Within GGA-PBEsol, MnNi3Ga2 (P-3m1) (spins up-up-down) is found to have a total magnetic moment per atom of 0.22 μB/atom.
Within r²SCAN, InGaP2 (P3m1) (-0.75% biaxial strain in the (0001) plane) is found to have a hole effective mass (harmonic mean over directions) of 0.251 m0, a strain energy of 1.406 meV atom⁻¹ and an average in-plane stress (σ<sub>xx</sub> + σ<sub>yy</sub>)/2 (tensile > 0) of -1.265 GPa.
Within r²SCAN, ScGaN<sub>2</sub> (Cm) is found to have a computed bandgap of 1.24 eV.
C<sub>6</sub>I<sub>2</sub>N<sub>4</sub>S<sub>2</sub> (P2<sub>1</sub>/c) (pressure: 6 GPa) was studied in rVV10, where its mean atomic volume equals 14.3 Å³/atom.
BaSrAu<sub>2</sub>Sn (Imm2) (Imm2 ordering, 47% unlike pairs) was studied in GGA-PBEsol, where its DOS within ~0.4 eV of E<sub>F</sub> equals 0.399 states/eV per atom and its energy relative to the Imm2 ordering with 100% unlike pairs equals -4.230 meV atom⁻¹.
BaYFeNiO5 (P4mm) was studied in HSE (remark: doubtful: it includes the strain energy of another functional's geometry), where its E<sub>form</sub> equals -2.49 eV per atom.
Within r²SCAN, magnetite (Fe<sub>3</sub>O<sub>4</sub>) (shear strain of +1.5% between the [110] and [001] directions) (remark: doubtful: the cells may be in different spin or electronic states, so their differences needn't come from the stated change) is found to have a DOS within ~0.4 eV of E<sub>F</sub> of 0.389 states/eV per atom, a spin polarisation in the vicinity of the Fermi level of -72.70 % and a strain energy of -2.281 meV atom⁻¹.
elpasolite Cs<sub>2</sub>KInF<sub>6</sub> was studied in r²SCAN, where its computed bandgap equals 6.54 eV.
V<sub>4</sub>ZnC<sub>2</sub>As (P-6m2) (under uniaxial strain of +1.5% in the [11-20] direction, other dimensions fixed) was studied in r²SCAN, where its DOS within ~0.2 eV of E<sub>F</sub> equals 0.530 states/eV per atom, its strain energy equals 2.782 meV atom⁻¹ and its longitudinal stress in uniaxial tension (+) or compression (−) equals 4.799 GPa.
C<sub>14</sub>H<sub>16</sub>Sb<sub>2</sub>S<sub>6</sub> (P-1) (pressure: 4 GPa) was studied in rVV10, where its mean atomic volume equals 10.5 Å³/atom.
Fe<sub>7</sub>Co<sub>2</sub> (P-3m1) (ε<sub>biax</sub> = +1.5% in the (0001) plane) was studied in PET-OMat-S (machine-learned potential), where its mean atomic volume equals 11.7 Å³/atom.
KLuTe<sub>2</sub> (R-3m) was studied in CAM-B3LYP, where its computed bandgap equals 4.80 eV.
Within HSE, Mn3Fe2Ni2 (Imm2) (at 15 GPa) is found to have a total magnetic moment per atom of 2.55 μB/atom.
Ag6Ge2O7 (P21) (-2% uniaxial strain along [001]) was studied in r²SCAN, where its computed min. direct gap equals 0.446 eV.
Cu3AsSe4 (I-42m) was studied in GGA-PBEsol, where its DOS within ~0.2 eV of E<sub>F</sub> equals 0.333 states/eV per atom.
Within GGA-PBEsol, ilmenite-type ZnTiO<sub>3</sub> (ε<sub>biax</sub> = +2% in the (0001) plane) is found to have a mean atomic volume of 10.5 Å³/atom.
Within MACE-MPA-0 (machine-learned potential), LuSc<sub>5</sub>Se<sub>4</sub>P<sub>4</sub> (P-1) is found to have a lowest zone-center optical phonon frequency (negative if imaginary) of 70.63 cm-1.
Within r²SCAN, Hf<sub>4</sub>IrRh<sub>3</sub>As<sub>4</sub> (P-43m) is found to have a bulk modulus B of 170 GPa.
Within HSE12, Cs<sub>2</sub>HAuBr<sub>6</sub> (I4/mmm) is found to have a computed min. direct gap of 2.632 eV.
Sc<sub>5</sub>SiSe<sub>4</sub>S (C2/m) (ε<sub>biax</sub> = -2% in the (001) plane) was studied in r²SCAN, where its DOS within ~0.4 eV of E<sub>F</sub> equals 0.228 states/eV per atom, its strain energy equals 10.05 meV atom⁻¹ and its average in-plane stress (σ<sub>xx</sub> + σ<sub>yy</sub>)/2 (tensile > 0) equals -3.759 GPa.
Within rSCAN, RbMgAs (P4/nmm) is found to have a hole effective mass (harmonic mean over directions) of 0.650 m0.
Within M06-HF, HfSi3C4 (Amm2) (Pm order) is found to have a median of the energy distribution of optical transitions of 11.71 eV.
Na3MnO4 (I-42m) was studied in PBEsol+U, where its largest local magnetic moment (spin contribution) equals 1.904 μB.
Within GGA-PBEsol, Ge<sub>3</sub>Pb<sub>4</sub>C<sub>3</sub> (R3m) is found to have a mean atomic volume of 21.0 Å³/atom.
Within MVS, L10 NiMn (P4/mmm) (fixed RuMn cell) is found to have a DOS within ~0.4 eV of E<sub>F</sub> of 0.768 states/eV per atom and a largest local magnetic moment (spin contribution) of 3.642 μB.
Pt2NiCu2Al5 (Cm) was studied in vdW-DF2, where its DOS within ~0.2 eV of E<sub>F</sub> equals 0.279 states/eV per atom.
Mg<sub>4</sub>SnTe<sub>4</sub>Se (Cm) was studied in r²SCAN, where its CBM effective mass equals 0.84 m0.
Within GGA-PBEsol, Sr<sub>3</sub>C (Cmme) (pressure: 2 GPa) is found to have a mean atomic volume of 30.8 Å³/atom.
Within LDA, U<sub>2</sub>CoPtPb (Pmc2<sub>1</sub>) (remark: doubtful: it includes the strain energy of another functional's geometry) is found to have an E<sub>form</sub> of -0.11 eV per atom.
Within r²SCAN, V<sub>7</sub>Ir (I4/mmm) is found to have a mean atomic volume of 13.2 Å³/atom.
Pt4In3Sn (I4/mmm) was studied in r²SCAN, where its bulk modulus B equals 152 GPa.
Ti<sub>2</sub>AuAg (I4/mmm) was studied in MACE-MPA-0 (machine-learned potential), where its lowest zone-center optical phonon frequency (negative if imaginary) equals 93.65 cm-1.